Computed values

C20H16Br2 [P-1], (001) biaxial strain, ε = +0.8% / DSH / calculated band gap Eg 5.6 eV
ordered Sc3Te0.5Se0.5 [Amm2], (001) biaxial strain, ε = +2% / DFT-PBEsol / calculated band gap Eg 0.0 eV
Nb2 Os3 Sn2 [R3m], uniaxially strained by -1% along [0001] / DFT-r2SCAN / calculated band gap Eg 0.3 eV
Cl7 I1 Mo2 O2 [P1], (100) biaxial strain, ε = +0.75% / DFT-HSE06 / calculated band gap Eg 1.3 eV
F6 Hg1 Mg1 Rb2 [Fm-3m] / TPSSh / calculated band gap Eg 4.3 eV
C1 N1 Na1 O1 [R3m], (0001) biaxial strain, ε = -2.4% / TASK / calculated band gap Eg 7.3 eV
Nb1 Pt4 Se8 Te2 [P3m1], (0001) biaxial strain, ε = +2.4% / optB88-vdW / calculated band gap Eg 0.0 eV
magnesium selenide [R-3m] / rev-vdW-DF2 / calculated band gap Eg 2.2 eV [observed: MgSe (zincblende, F-43m): band gap = 4.0 eV]
Sc2InGaO6 [R3], R3 order with 67% unlike pairs / DFT-r2SCAN / calculated band gap Eg 4.2 eV
Cd1 Rh7 [Fm-3m], lattice fixed to that of Rh7In / DFT (LDA) / calculated band gap Eg 0.0 eV
1T-palladium diselenide, initially C2/m / HSE06+D3(BJ) / calculated band gap Eg 0.0 eV [observed: PdSe2 (orthorhombic, Pbca): band gap = 0.4 eV (polycrystal, thermal gap, p-type)]
Mg2ScSbO6 [R3] / DFT-r2SCAN / calculated band gap Eg 4.6 eV
H11 Na2 O8 P1 [Pmn21], uniaxially strained by +3% along [100] / CAM-B3LYP / calculated band gap Eg 10.3 eV
ordered WSe1.25Te0.75 [P3m1], (0001) biaxial strain, ε = -1% / DFT (LDA) / calculated band gap Eg 0.4 eV
ruthenium metal / DFT-PBEsol / calculated band gap Eg 0.0 eV [observed: band gap = 0 eV (hexagonal, a metal, no gap)]
silicon diselenide [Ibam], uniaxially strained by +1.5% along [100] / N12 / calculated band gap Eg 2.1 eV [observed: unstrained SiSe2 (phase not stated): band gap = 2.4 eV]
Ga2 In2 P1 Sb3 [R-3m] / DFT (LDA) / calculated band gap Eg 0.0 eV
Cr1 Mo1 Ni12 Pt2 [Cmmm], [001], [010] shear strain component = +1.5% / DFT-r2SCAN / calculated band gap Eg 0.0 eV
Ag2 Ge1 S1 Se2 [Cmc21] / DFT-HSE06 / calculated band gap Eg 1.1 eV
Ir1 Pd2 [I4/mmm], under 8 GPa / mTASK / calculated band gap Eg 0.0 eV
ordered Cd0.8Hg0.2Se [I-4] / mBJ / calculated band gap Eg 1.5 eV
Ag3 Ba4 Rh1 [R-3m] / DFT-r2SCAN / calculated band gap Eg 0.0 eV
C6H15Cl3CuN2O [Pna21], under 0.5 GPa / r²SCAN+D3(BJ) / calculated band gap Eg 1.4 eV
Bi1 P4 Sb3 Te4 [P1] / vdW-DF2 (remark: doubtful: it relaxed to a cell whose proportions differ from the given one's by over 8%) / calculated band gap Eg 0.5 eV
SnIn2GeP4 [Fmm2], -3% biaxial strain in the (001) plane / DFT-HSE06 / calculated band gap Eg 0.0 eV
La2GeI2 [R-3m], at 6 GPa / LDA (VWN) / calculated band gap Eg 0.0 eV
Ba3 Mn1 O4 [R-3c] / DFT-HSE06 / calculated band gap Eg 1.6 eV
Bi1 Ca2 Cs1 O5 [Immm] / DD-PBE0 / calculated band gap Eg 3.6 eV
Ag1 Al1 In4 Se8 [P-42m] / HSE03 / calculated band gap Eg 1.1 eV
Al1 Cs1 F6 Hg1 [P312] / DFT-HSE06 / calculated band gap Eg 5.3 eV
C5 Si3 Ti2 [I-4m2] / rMS-RPBEl / calculated band gap Eg 0.4 eV
Al4 As8 B3 Ga1 [Cm], lattice fixed to that of GaAl4B3P8 / DFT-r2SCAN / calculated band gap Eg 0.7 eV